Simulation summary

Q: What does r²SCAN give for the V_As + 2H defect close to the interface of Al2O3 on In0.5Ga0.5As(001) with cation termination (2.0 Å inside In0.5Ga0.5As from interface 1, the cation-terminated top In0.5Ga0.5As (001) surface capped by Al2O3) (remark: one site in one model; shallow levels aren't counted; includes a wider rearrangement of the stack)?
A: The stable charge state across the In0.5Ga0.5As band gap is 1 e.